Relaxed structures from a DFT study of interstitial O near the interface of monoclinic ZrO2(001) on amorphous SiO2

They can include metastable forms and reference structures, such as a clean host or a free molecule. Learned potentials proposed many of the starting structures, and made any amorphous part.

A periodic cell (O179Si39Zr50, charge +1, net moment 1 μB), relaxed in r2SCAN:
268
Lattice="11.5549 0 0 0.1303 11.6515 0 0 0 26.6745" pbc="T T T"
O 0.564 4.113 0.046
O 10.604 1.849 0.096
O 2.918 8.703 0.102
O 8.034 8.909 0.099
O 3.49 11.406 0.071
O 1.203 6.799 0.211
O 6.221 4.183 0.297
O 2.814 2.285 0.505
O 9.765 5.342 0.544
O 0.616 9.383 0.508
O 7.52 0.259 0.628
Zr 5.751 11.478 0.656
O 5.498 7.049 0.792
Zr 3.564 6.815 0.988
Zr 10.1 9.078 0.977
Zr 0.813 2.249 1.227
Zr 7.841 4.522 1.218
Zr 9.213 0.786 1.396
Zr 4.785 3.205 1.381
Zr 0.163 5.628 1.583
Zr 2.453 10.18 1.556
Zr 6.892 8.043 1.66
O 1.222 0.314 1.792
O 8.391 2.709 1.808
O 3.667 4.91 1.771
O 5.93 9.803 1.896
O 10.766 7.423 2.029
O 5.531 1.464 2.377
O 10.227 10.782 2.423
O 7.828 6.212 2.462
O 0.938 3.811 2.554
O 3.337 8.441 2.597
O 8.711 8.733 2.729
O 10.922 1.759 2.751
O 6.366 4.049 2.83
O 1.756 6.329 2.824
O 3.921 11.056 2.793
O 10.438 5.168 3.248
O 8.217 0.563 3.304
O 3.576 2.865 3.252
O 1.281 9.819 3.304
O 5.962 7.646 3.517
Zr 0.235 0.006 3.676
Zr 7.22 2.316 3.699
Zr 2.673 4.65 3.721
Zr 9.601 7.034 3.724
Zr 4.907 9.427 3.769
Zr 4.031 1.062 4.036
Zr 8.764 10.389 4.104
Zr 10.964 3.385 4.154
Zr 6.398 5.736 4.165
Zr 1.818 8.003 4.151
O 1.978 0.789 4.438
O 8.949 3.069 4.517
O 4.389 5.427 4.502
O 6.74 10.115 4.489
O 11.351 7.618 4.601
O 5.927 1.325 5.067
O 1.329 3.662 5.128
O 8.297 5.981 5.129
O 10.654 10.636 5.085
O 3.7 8.317 5.2
O 11.262 1.477 5.361
O 6.68 3.808 5.412
O 2.118 6.122 5.444
O 9.052 8.453 5.399
O 4.439 10.803 5.393
O 3.643 2.07 5.949
O 10.595 4.434 5.979
O 1.411 9.037 5.997
O 8.375 11.389 5.972
O 6.028 6.65 6.085
Zr 1.626 1.753 6.31
Zr 6.363 11.053 6.335
Zr 8.567 4.095 6.369
Zr 3.992 6.409 6.407
Zr 10.962 8.701 6.377
Zr 10.005 0.427 6.733
Zr 5.389 2.767 6.736
Zr 0.793 5.11 6.792
Zr 7.781 7.412 6.796
Zr 3.173 9.734 6.788
O 9.049 2.252 7.148
O 6.792 9.198 7.147
O 2.174 11.526 7.079
O 4.439 4.573 7.187
O 11.444 6.926 7.271
O 6.285 1.065 7.714
O 11 10.374 7.712
O 1.689 3.403 7.751
O 8.646 5.722 7.791
O 4.056 8.021 7.825
O 0.133 1.322 7.976
O 7.102 3.663 8.039
O 4.858 10.611 7.996
O 2.498 5.966 8.09
O 9.458 8.272 8.072
O 8.942 0.113 8.593
O 4.356 2.463 8.604
O 11.253 4.768 8.636
O 6.722 7.107 8.746
O 2.097 9.4 8.671
Zr 1.132 11.239 8.919
Zr 8.013 1.914 8.954
Zr 3.381 4.234 9.015
Zr 5.741 8.894 9.002
Zr 10.341 6.588 9.103
Zr 4.789 0.616 9.339
Zr 0.192 2.953 9.39
Zr 7.162 5.265 9.447
Zr 9.481 9.921 9.392
Zr 2.532 7.572 9.479
O 2.771 0.304 9.677
O 7.488 9.65 9.767
O 9.738 2.58 9.851
O 5.151 4.945 9.943
O 0.543 7.181 9.975
O 6.695 0.868 10.349
O 11.403 10.187 10.301
O 2.071 3.18 10.355
O 9.01 5.507 10.429
O 4.452 7.823 10.498
O 0.507 0.998 10.572
O 7.399 3.358 10.613
O 5.238 10.321 10.594
O 2.864 5.638 10.7
O 9.749 8.018 10.793
O 4.4 1.613 11.167
O 9.078 11.035 11.212
O 11.381 4.039 11.26
O 2.124 8.797 11.31
Zr 2.362 1.196 11.571
Zr 9.293 3.769 11.608
O 6.764 6.161 11.643
Zr 4.776 5.956 11.73
Zr 7.165 10.588 11.672
Zr 11.589 8.366 11.794
Zr 6.225 2.238 11.884
Zr 10.899 11.582 11.872
Zr 1.618 4.596 12.041
Zr 4.024 9.514 12.026
O 9.942 1.848 12.31
O 3.017 11.126 12.278
O 7.521 8.836 12.422
Zr 8.458 7.124 12.471
O 5.042 3.856 12.635
O 1.565 7.14 12.634
O 11.03 9.897 12.845
O 2.567 2.885 12.91
O 7.28 0.715 13.048
O 0.735 0.582 13.218
O 7.768 3.096 13.156
O 9.498 5.007 13.162
O 4.121 7.771 13.171
O 5.523 10.63 13.174
O 3.29 5.476 13.337
O 10.572 7.179 13.271
Si 4.01 3.067 13.648
O 9.791 1.452 13.716
O 4.785 1.574 13.727
O 0.586 5.053 13.668
Si 2.8 6.975 13.721
Si 8.174 1.757 13.968
Si 10.707 5.694 14.01
Si 5.048 0.035 14.358
O 1.582 9.87 14.363
O 8.159 7.015 14.451
Si 0.834 11.346 14.568
O 3.804 3.514 15.14
O 3.912 11.054 15.089
O 2.31 7.463 15.183
O 10.913 11.082 15.219
O 6.088 0.225 15.563
O 8.001 1.824 15.565
O 10.535 5.417 15.594
Si 1.611 8.864 15.651
O 9.068 9.176 15.653
O 1.549 0.401 15.777
Si 8.327 7.734 15.879
O 11.629 8.709 16.109
Si 10.447 9.84 16.155
Si 2.931 11.195 16.36
Si 6.712 1.395 16.487
O 6.87 7.925 16.526
Si 4.411 3.596 16.626
O 5.765 2.697 16.675
O 2.471 9.68 16.773
O 4.635 5.17 16.871
O 9.153 6.933 17.047
Si 10.377 5.883 17.142
O 3.488 0.348 17.564
O 3.284 3.007 17.614
O 0.202 6.576 17.616
O 10.264 10.389 17.648
O 4.633 7.741 17.721
O 7.076 0.78 17.923
Si 6.136 8.361 17.884
Si 4.209 6.204 18.049
O 6.318 9.954 17.994
O 10.12 4.723 18.283
O 2.643 6.103 18.336
Si 3.02 1.644 18.438
O 1.462 1.479 18.785
Si 1.183 6.46 18.89
Si 6.989 11.126 18.888
Si 10.058 10.686 19.212
O 5.053 5.695 19.328
O 6.714 7.737 19.277
O 8.455 10.761 19.495
O 10.686 0.408 19.587
O 3.979 1.706 19.718
O 1.244 7.855 19.676
Si 10.803 4.417 19.759
O 0.611 5.293 19.849
Si 0.324 1.435 19.943
O 11.18 2.877 19.999
Si 6.211 6.467 20.141
O 10.763 9.509 20.079
O 5.9 11.387 20.05
O 7.452 5.485 20.395
O 1.764 10.251 20.543
Si 0.675 9.036 20.59
Si 4.78 0.786 20.775
O 9.849 4.821 21.003
O 1.092 1.01 21.328
O 5.806 1.751 21.554
Si 8.383 5 21.623
O 5.537 6.864 21.572
O 3.611 0.048 21.654
Si 2.146 11.356 21.686
O 5.271 4.247 22.067
O 0.551 8.558 22.137
O 7.779 3.58 22.19
Si 6.266 3.019 22.421
Si 5.097 5.748 22.662
O 8.368 6.164 22.779
O 1.7 10.7 23.123
O 3.602 5.875 23.198
Si 0.753 9.405 23.497
O 6.084 2.489 23.95
O 6.065 5.883 23.956
Si 7.479 6.625 24.07
O 10.874 9.87 24.058
O 7.245 8.205 24.306
O 10.236 0.688 24.39
O 1.729 4.721 24.413
O 11.362 2.989 24.467
O 3.56 1.437 24.638
Si 3.246 5.195 24.633
O 8.378 10.492 24.554
O 1.366 8.463 24.659
O 10.802 5.511 24.814
Si 9.906 10.854 24.869
Si 4.835 2.439 24.951
O 4.163 3.901 25.006
Si 0.351 4.376 25.11
Si 11.207 1.611 25.252
Si 7.382 9.467 25.331
O 8.232 6.054 25.402
O 1.149 1.056 25.715
O 3.481 6.226 25.803
Si 9.79 6.24 25.839
O 6.038 10.245 25.758
Si 2.783 1.083 26.02
O 10.239 7.753 26.07
Si 1.416 8.284 26.255
O 5.273 1.835 26.411
O 10.062 10.857 26.491

A periodic cell (O179Si39Zr50, charge +1, net moment 1 μB), relaxed in r2SCAN:
268
Lattice="11.5549 0 0 0.1303 11.6515 0 0 0 26.6745" pbc="T T T"
O 0.561 4.111 0.029
O 10.609 1.841 0.074
O 2.917 8.705 0.078
O 8.04 8.916 0.091
O 3.492 11.409 0.05
O 1.203 6.794 0.209
O 6.215 4.19 0.292
O 2.806 2.287 0.485
O 9.769 5.341 0.539
O 0.614 9.379 0.485
O 7.519 0.273 0.592
Zr 5.75 11.482 0.644
O 5.505 7.065 0.746
Zr 3.577 6.822 0.965
Zr 10.101 9.079 0.967
Zr 0.811 2.252 1.212
Zr 7.837 4.526 1.208
Zr 9.207 0.79 1.372
Zr 4.778 3.211 1.38
Zr 2.445 10.182 1.529
Zr 0.156 5.625 1.574
Zr 6.891 8.045 1.646
O 1.215 0.317 1.769
O 8.393 2.716 1.801
O 3.667 4.925 1.76
O 5.938 9.811 1.887
O 10.763 7.424 2.025
O 5.522 1.464 2.37
O 10.213 10.785 2.396
O 0.925 3.811 2.539
O 7.817 6.214 2.451
O 3.326 8.442 2.568
O 10.914 1.758 2.738
O 8.706 8.729 2.723
O 6.361 4.047 2.824
O 1.739 6.322 2.818
O 3.912 11.054 2.77
O 3.556 2.866 3.226
O 10.415 5.16 3.234
O 8.191 0.557 3.266
O 1.257 9.816 3.26
O 5.933 7.639 3.482
Zr 0.227 0.006 3.657
Zr 7.212 2.313 3.688
Zr 2.659 4.653 3.713
Zr 9.59 7.031 3.72
Zr 4.894 9.429 3.746
Zr 4.018 1.065 4.016
Zr 10.95 3.387 4.145
Zr 1.795 8.009 4.117
Zr 8.754 10.395 4.082
Zr 6.383 5.741 4.157
O 1.964 0.783 4.423
O 8.94 3.042 4.535
O 4.375 5.424 4.495
O 6.732 10.089 4.488
O 11.336 7.595 4.603
O 5.908 1.336 5.048
O 1.308 3.672 5.108
O 8.28 5.985 5.125
O 10.63 10.646 5.051
O 3.673 8.325 5.167
O 11.253 1.481 5.354
O 6.671 3.819 5.405
O 2.099 6.127 5.434
O 9.048 8.458 5.404
O 4.433 10.813 5.365
O 3.622 2.093 5.912
O 1.378 9.074 5.921
O 8.353 11.441 5.923
O 10.578 4.453 5.966
O 6.006 6.687 6.058
Zr 1.611 1.757 6.301
Zr 6.353 11.053 6.311
Zr 8.554 4.098 6.367
Zr 3.967 6.429 6.393
Zr 10.954 8.696 6.372
Zr 9.985 0.429 6.711
Zr 5.36 2.784 6.714
Zr 3.134 9.744 6.747
Zr 0.776 5.117 6.784
Zr 7.759 7.419 6.795
O 2.167 11.548 7.073
O 9.091 2.285 7.202
O 4.426 4.597 7.172
O 6.822 9.231 7.172
O 11.433 6.933 7.295
O 6.264 1.08 7.684
O 1.651 3.41 7.723
O 10.959 10.387 7.662
O 8.627 5.728 7.792
O 4.026 8.05 7.793
O 0.11 1.302 7.979
O 7.087 3.661 8.027
O 4.847 10.612 7.969
O 2.472 5.986 8.072
O 9.434 8.258 8.096
O 8.852 0.078 8.546
O 1.994 9.377 8.524
O 4.304 2.467 8.56
O 11.204 4.747 8.65
O 6.684 7.104 8.713
Zr 7.984 1.908 8.947
Zr 1.093 11.205 8.911
Zr 3.36 4.277 8.988
Zr 5.698 8.894 8.997
Zr 10.318 6.582 9.123
Zr 4.793 0.622 9.281
Zr 0.135 2.929 9.376
Zr 7.158 5.271 9.441
Zr 9.393 9.921 9.373
Zr 2.494 7.636 9.479
O 2.77 0.26 9.669
O 5.142 4.959 9.913
O 7.417 9.58 9.854
O 9.718 2.397 9.986
O 0.52 7.166 10.008
O 11.277 10.197 10.225
O 6.66 0.864 10.312
O 2.014 3.237 10.3
O 9.025 5.414 10.419
O 4.406 7.846 10.439
O 0.483 0.981 10.563
O 7.397 3.352 10.582
O 5.155 10.357 10.604
O 2.858 5.668 10.666
O 9.745 7.981 10.855
O 4.402 1.681 11.084
O 2.058 9.011 11.134
O 8.995 11.021 11.209
O 11.345 3.911 11.306
Zr 2.416 1.365 11.419
Zr 9.291 3.712 11.627
O 6.766 6.244 11.575
Zr 4.756 6.028 11.659
Zr 7.057 10.553 11.729
Zr 11.63 8.371 11.783
Zr 10.776 11.626 11.817
Zr 6.214 2.252 11.857
Zr 3.76 9.677 11.948
Zr 1.558 4.698 12.062
O 2.833 11.369 12.439
Zr 8.444 7.131 12.512
O 5.102 3.947 12.565
O 1.469 7.002 12.598
O 7.555 8.889 12.57
O 2.624 3.028 12.848
O 11.228 10.051 12.807
O 7.239 0.677 12.966
O 0.737 1.066 12.987
O 9.754 1.511 13.014
O 7.776 3.06 13.097
O 9.463 5.04 13.118
O 3.956 7.948 13.072
O 5.303 10.713 13.214
O 3.344 5.556 13.307
O 10.563 7.199 13.344
Si 4.057 3.219 13.599
Si 2.723 7.028 13.622
O 4.813 1.704 13.667
Si 8.317 1.665 13.749
O 0.495 4.904 13.697
Si 10.677 5.67 14.014
O 0.969 1.126 14.294
Si 4.92 0.178 14.363
O 8.083 6.898 14.48
O 1.572 10.033 14.557
O 3.921 3.643 15.111
O 2.269 7.495 15.111
Si 0.76 11.335 15.129
O 3.722 11.568 15.235
O 8.174 1.649 15.366
O 10.76 11.047 15.359
O 6.066 0.24 15.49
O 10.467 5.352 15.59
O 9.197 8.944 15.627
Si 1.742 8.885 15.737
Si 8.315 7.594 15.906
Si 6.86 1.371 16.328
O 0.244 8.826 16.347
Si 10.427 9.718 16.28
O 1.357 0.105 16.502
O 5.987 2.742 16.505
Si 4.598 3.599 16.57
O 6.894 7.935 16.558
Si 3.015 11.172 16.637
O 2.832 9.553 16.754
O 4.766 5.155 16.952
O 9.085 6.78 17.104
Si 10.347 5.77 17.151
O 3.511 2.893 17.525
O 0.178 6.486 17.578
O 10.066 10.225 17.738
O 7.196 0.759 17.782
O 4.689 7.731 17.783
O 3.564 0.254 17.886
Si 6.191 8.355 17.937
Si 4.247 6.195 18.088
O 6.42 9.945 18.051
O 10.135 4.615 18.302
O 2.656 6.118 18.285
Si 3.141 1.703 18.538
O 1.565 1.7 18.841
Si 1.177 6.417 18.846
Si 7.055 11.2 18.858
O 6.765 7.706 19.318
Si 10.062 10.714 19.268
O 10.826 0.398 19.421
O 5.021 5.708 19.417
O 1.158 7.826 19.619
O 8.482 10.923 19.603
Si 10.822 4.377 19.788
O 0.648 5.234 19.814
Si 0.389 1.451 19.932
O 4.038 1.885 19.852
O 5.92 11.529 19.95
O 11.155 2.838 20.102
Si 6.232 6.449 20.185
O 10.768 9.57 20.173
O 7.458 5.44 20.414
O 1.819 10.18 20.518
Si 0.682 9.008 20.588
Si 4.827 0.842 20.805
O 9.88 4.856 21.015
O 1.121 0.937 21.301
O 3.653 0.017 21.601
Si 8.41 4.995 21.644
O 5.591 6.858 21.625
O 5.868 1.703 21.674
Si 2.194 11.297 21.654
O 5.324 4.228 22.09
O 0.588 8.508 22.127
O 7.837 3.566 22.225
Si 6.325 3.013 22.479
Si 5.122 5.726 22.686
O 8.367 6.162 22.793
O 1.751 10.649 23.093
O 3.613 5.845 23.181
Si 0.778 9.375 23.478
O 6.138 2.534 24.021
O 6.067 5.864 23.996
O 10.902 9.869 24.024
Si 7.475 6.62 24.086
O 7.237 8.199 24.306
O 10.245 0.679 24.366
O 11.357 2.988 24.448
O 1.721 4.721 24.394
O 8.396 10.473 24.528
O 3.588 1.441 24.627
Si 3.237 5.191 24.622
O 1.369 8.431 24.645
O 10.793 5.508 24.802
Si 9.923 10.841 24.843
Si 4.848 2.454 24.968
O 4.152 3.903 25.018
Si 0.344 4.373 25.095
Si 11.212 1.605 25.23
Si 7.389 9.469 25.32
O 8.23 6.055 25.417
O 1.157 1.052 25.678
O 6.048 10.253 25.743
O 3.468 6.239 25.779
Si 9.793 6.24 25.835
Si 2.787 1.087 25.999
O 10.243 7.753 26.058
Si 1.415 8.273 26.243
O 5.267 1.84 26.428
O 10.07 10.848 26.465

A periodic cell (O179Si39Zr50, charge +1, net moment 1 μB), relaxed in r2SCAN:
268
Lattice="11.5549 0 0 0.1303 11.6515 0 0 0 26.6745" pbc="T T T"
O 10.615 1.855 0.12
O 0.556 4.117 0.065
O 2.932 8.7 0.108
O 8.049 8.905 0.101
O 3.497 11.418 0.064
O 1.201 6.804 0.231
O 6.267 4.181 0.31
O 2.829 2.298 0.5
O 9.771 5.373 0.533
O 0.633 9.393 0.507
O 7.539 0.289 0.609
Zr 5.775 11.493 0.644
O 5.513 7.068 0.794
Zr 3.581 6.825 1.022
Zr 10.12 9.086 0.988
Zr 0.831 2.262 1.241
Zr 7.876 4.533 1.244
Zr 9.227 0.792 1.403
Zr 4.81 3.212 1.37
Zr 2.47 10.192 1.548
Zr 0.169 5.634 1.593
Zr 6.91 8.054 1.666
O 1.24 0.328 1.794
O 8.434 2.728 1.845
O 3.711 4.919 1.792
O 5.965 9.826 1.905
O 10.787 7.434 2.051
O 5.55 1.481 2.366
O 10.242 10.795 2.429
O 7.844 6.229 2.479
O 0.953 3.827 2.565
O 3.357 8.462 2.599
O 8.732 8.742 2.748
O 10.947 1.769 2.776
O 6.396 4.06 2.85
O 1.786 6.335 2.819
O 3.938 11.07 2.787
O 3.585 2.872 3.237
O 10.427 5.163 3.246
O 8.21 0.564 3.286
O 1.284 9.826 3.281
O 5.968 7.659 3.514
Zr 0.264 0.018 3.686
Zr 7.252 2.333 3.712
Zr 2.701 4.66 3.726
Zr 9.621 7.046 3.746
Zr 4.931 9.45 3.764
Zr 4.052 1.08 4.027
Zr 1.831 8.021 4.138
Zr 8.795 10.411 4.107
Zr 10.989 3.401 4.174
Zr 6.42 5.757 4.179
O 2.001 0.801 4.444
O 4.412 5.444 4.513
O 6.774 10.106 4.514
O 8.981 3.033 4.588
O 11.372 7.598 4.631
O 5.942 1.356 5.06
O 1.345 3.687 5.13
O 10.671 10.662 5.081
O 8.319 6.001 5.152
O 3.711 8.341 5.188
O 11.297 1.499 5.394
O 6.717 3.84 5.431
O 2.135 6.145 5.446
O 9.091 8.477 5.436
O 4.474 10.831 5.381
O 3.663 2.113 5.927
O 1.418 9.09 5.938
O 8.398 11.484 5.941
O 10.618 4.49 5.983
O 6.048 6.707 6.086
Zr 1.657 1.775 6.324
Zr 6.398 11.077 6.325
Zr 8.599 4.119 6.397
Zr 4.006 6.453 6.407
Zr 10.999 8.714 6.399
Zr 10.031 0.443 6.746
Zr 5.403 2.806 6.728
Zr 0.817 5.144 6.802
Zr 7.8 7.442 6.822
Zr 3.177 9.762 6.761
O 2.208 11.563 7.081
O 4.464 4.616 7.177
O 6.874 9.261 7.195
O 9.195 2.333 7.287
O 11.492 6.964 7.342
O 6.323 1.107 7.7
O 1.685 3.436 7.743
O 11.005 10.402 7.683
O 8.676 5.754 7.816
O 4.073 8.074 7.815
O 0.162 1.315 8.033
O 7.143 3.678 8.05
O 4.892 10.638 7.978
O 2.513 6.011 8.079
O 9.485 8.278 8.147
O 2.033 9.398 8.539
O 8.89 0.091 8.567
O 4.351 2.491 8.569
O 11.242 4.777 8.679
O 6.742 7.141 8.739
Zr 1.158 11.226 8.94
Zr 8.047 1.924 8.979
Zr 3.411 4.304 8.999
Zr 5.754 8.931 9.018
Zr 10.383 6.624 9.171
Zr 4.839 0.645 9.282
Zr 0.199 2.963 9.401
Zr 9.463 9.945 9.423
Zr 7.23 5.308 9.454
Zr 2.551 7.655 9.495
O 2.817 0.295 9.676
O 5.212 4.991 9.899
O 7.471 9.621 9.887
O 0.564 7.229 10.082
O 9.793 2.254 10.162
O 6.698 0.903 10.322
O 2.061 3.279 10.312
O 11.31 10.365 10.251
O 9.089 5.475 10.448
O 4.455 7.882 10.452
O 0.597 1.104 10.634
O 7.497 3.389 10.592
O 2.916 5.696 10.649
O 5.189 10.38 10.616
O 9.85 8.089 10.935
O 4.439 1.706 11.073
O 2.116 9.024 11.14
O 9.037 11.094 11.248
O 11.36 3.957 11.303
Zr 2.5 1.337 11.48
O 6.829 6.295 11.595
Zr 10.588 0.352 11.707
Zr 9.322 3.764 11.704
Zr 4.818 6.05 11.65
Zr 7.096 10.614 11.743
Zr 6.236 2.318 11.844
Zr 0.203 8.437 11.868
Zr 1.586 4.709 12.04
Zr 3.826 9.659 11.991
O 2.825 11.316 12.416
O 5.11 3.997 12.491
O 1.544 6.958 12.569
Zr 8.494 7.203 12.559
O 7.602 8.955 12.596
O 11.4 10.388 12.735
O 2.632 3.01 12.855
O 7.258 0.779 12.974
O 9.674 1.771 12.992
O 4.009 7.868 13.076
O 7.681 3.213 13.156
O 9.527 5.122 13.165
O 5.369 10.774 13.176
O 3.388 5.466 13.267
O 10.651 7.29 13.402
O 0.433 0.763 13.499
O 4.875 1.808 13.617
Si 4.068 3.322 13.574
Si 2.78 6.932 13.626
O 0.543 4.938 13.689
Si 8.249 1.825 13.791
Si 10.762 5.743 14.055
O 1.44 9.383 14.136
O 0.522 1.896 14.195
Si 4.944 0.269 14.288
Si 0.459 10.778 14.31
O 8.105 6.962 14.503
O 3.526 0.047 14.974
O 10.573 10.477 15.036
O 3.972 3.702 15.096
O 2.354 7.205 15.161
O 8.106 1.751 15.4
O 6.015 0.294 15.482
O 10.605 5.471 15.64
Si 1.758 8.651 15.592
O 1.23 11.397 15.663
Si 8.201 7.372 16.058
O 9.226 8.61 16.238
Si 2.735 11.152 16.17
O 2.884 9.536 16.339
Si 10.525 9.525 16.348
Si 6.797 1.402 16.359
O 0.351 8.637 16.365
O 5.888 2.731 16.617
Si 4.493 3.582 16.613
O 6.74 7.777 16.573
O 4.646 5.113 17.075
O 8.72 6.233 17.112
Si 10.212 5.622 17.213
O 3.312 2.85 17.429
O 3.019 0.212 17.538
O 4.482 7.731 17.729
O 10.449 10.424 17.666
O 7.161 0.719 17.769
O 11.333 6.597 17.865
Si 5.995 8.333 17.882
O 6.28 9.923 17.915
O 2.412 6.11 18.143
Si 4.021 6.211 18.095
O 10.202 4.344 18.243
Si 2.879 1.601 18.355
O 1.347 1.716 18.827
Si 7.02 11.095 18.765
Si 1.009 6.403 18.901
Si 10.097 10.662 19.216
O 6.531 7.761 19.312
O 8.476 10.699 19.378
O 4.711 5.839 19.51
O 3.919 1.58 19.572
O 10.693 0.379 19.66
O 1.197 7.754 19.742
Si 10.768 4.29 19.797
O 0.589 5.157 19.845
O 5.971 11.425 19.948
Si 0.301 1.431 20.038
O 10.749 9.468 20.102
Si 6.016 6.51 20.194
O 11.083 2.808 20.318
O 7.244 5.479 20.35
O 1.77 10.163 20.535
Si 0.653 8.975 20.617
Si 4.775 0.755 20.661
O 9.711 4.897 20.86
O 1.162 0.933 21.334
O 5.707 1.808 21.442
Si 8.259 5.021 21.526
O 3.796 11.61 21.569
O 5.5 6.921 21.68
Si 2.203 11.268 21.659
O 7.711 3.582 22.102
O 5.211 4.281 22.103
O 0.528 8.527 22.17
Si 6.201 3.025 22.36
Si 5.066 5.771 22.733
O 8.284 6.169 22.699
O 1.784 10.631 23.111
O 3.574 5.901 23.27
Si 0.788 9.383 23.512
O 6.056 2.441 23.876
O 6.055 5.879 24.013
Si 7.472 6.627 24.041
O 10.934 9.9 24.087
O 7.244 8.207 24.295
O 10.229 0.7 24.41
O 1.755 4.637 24.444
O 11.317 3.007 24.488
O 3.554 1.441 24.63
O 8.411 10.471 24.554
Si 3.248 5.167 24.679
O 1.386 8.43 24.669
O 10.857 5.552 24.818
Si 4.846 2.422 24.926
Si 9.929 10.856 24.883
O 4.209 3.897 25.023
Si 0.353 4.374 25.126
Si 11.2 1.623 25.268
O 8.28 6.066 25.339
Si 7.4 9.459 25.327
O 1.15 1.078 25.715
Si 9.816 6.267 25.823
O 6.064 10.25 25.758
O 3.462 6.184 25.863
Si 2.784 1.095 26.017
O 10.259 7.779 26.074
Si 1.429 8.28 26.267
O 5.297 1.833 26.388
O 10.073 10.863 26.506
